{"compound": "Hf2ZrPb", "space_group": "#63", "method": "DFT (r2SCAN)", "volume [Å³ per atom]": 22}
{"compound": "GaZr4N3", "space_group": "#194", "method": "DFT (r2SCAN)", "energy of formation [eV per atom]": -1.6}
{"compound": "Y4ZnS2(023) slab", "space_group": "#63", "method": "DFT (r2SCAN)", "surface energy [J/m²]": 1.0}
{"compound": "Li4V3OF11", "space_group": "P1", "method": "Boltzmann equation in r2SCAN+U", "share of the lattice thermal conductivity that is tunnelling between modes at 300 K by the Boltzmann equation in r2SCAN+U [%]": 39.10, "mean width of the phonons, as a share of their frequency, at 300 K by the Boltzmann equation in r2SCAN+U [%]": 5.58}